DFT results

- reaction AlH(CH3)2* → AlH(CH3)* + CH3* on Al/Sc-terminated Al3Sc(111) precovered with 2.5 (MeCp) per nm², supercell area of 2.03 nm²: RPBE//rev-vdW-DF2 (remark: the surface itself rearranges; may include a further rebuilding of the surface) reverse reaction barrier with respect to separately adsorbed products 0.62 eV, apparent activation barrier, referenced to the gas-phase reactant 0.59 eV
- cubic aluminum monophosphide, Pb_Al, atoms exchanged with reservoirs of the pure elements: rev-vdW-DF2 with HSE06 band edges (remark: not checked against measurements) defect formation energy with EF halfway between the VBM and CBM 2.32 eV, equilibrium charge state for a mid-gap Fermi level 1 e
- periclase (magnesium monoxide), nearest-neighbor Vac_Mg–F_O pair, charge 0, spin 1/2, about C4v symmetry, nucleus: F with 5 Mg at 2.07 to 2.18 Å, part of the defect, 4.31 Å from the atom with the most spin: HSE06 (remark: HSE06, which gave the structure, may spread the hole too far) spin density integrated over the atom's Voronoi cell 0.000 electrons
- amorphous GaZnO_x (Ga/Zn = 1/5), Ga atom (bonded to 4 O at 1.84 to 1.86 Å), undefected host, quenched structure no. 3: LAK on r²SCAN geometries (remark: such values missed their lab check; a learned potential made the glass) ⁷¹Ga C_Q 13.4 MHz